{"compound": "cleavage of the Si–O bond in the oxynitride cluster model Si(NH2)(OH)2–OSiH3 of silicon oxynitride by F⁻ and NH4⁺ in water", "system": "3 further explicit waters, etchant at 1 mol/L, its parts already together, associative path", "method": "LC-ωPBE-D3(BJ)/SMD//B3LYP-D4", "remark": "this method missed its lab check; the change with temperature is unreliable", "base-10 logarithm of the per-bond Eyring rate in s⁻¹ at 80 °C and a pre-associated etchant concentration of 1 mol L⁻¹": 1.9}
{"compound": "the aqueous oxidation of the Si-Si bond of SiHF2-SiH3 (a cluster model of silicon) by H2O2 with NH3", "system": "3 further explicit waters, etchant at 1 mol/L, its parts already together, multistep oxidation", "method": "PBE0-D3(BJ)/SMD//B3LYP-D4", "remark": "this method missed its lab check; the change with temperature is unreliable", "base-10 logarithm of the per-bond Eyring rate in s⁻¹ at 80 °C and a pre-associated etchant concentration of 1 mol L⁻¹": 6.7}
{"compound": "aqueous oxidation of the Si-P bond of Si(OH)3-PH2 (a cluster model of phosphorus-doped silicon) by HO2⁻", "system": "3 further explicit waters, etchant at 1 mol/L, multistep oxidation", "method": "r²SCAN-D4/SMD//B3LYP-D4", "remark": "this method missed its lab check; the change with temperature is unreliable", "per-bond log10 TST rate (rate in s⁻¹) for 1 M etchant at T = 80 °C": 6.4}
{"compound": "Si(SiH3)3-Br + H2O (aqueous Si-Br cleavage assisted by H3PO4, cluster model of halogen-etched Si)", "system": "3 further explicit waters, etchant at 1 mol/L, associative path", "method": "ωB97M-V/SMD//B3LYP-D4", "remark": "this method missed its lab check; the change with temperature is unreliable; another of the molecules may react from a side branch more easily; rough, as its top isn't a saddle", "per-bond log10 TST rate (rate in s⁻¹) for 1 M etchant at T = 80 °C": 6.3}